Computed values

DFT (LDA) predicts that Au5AgPt2 in I4/mmm (uniaxially strained by -1% along [110]) has a computed energy gap of 0.00 eV.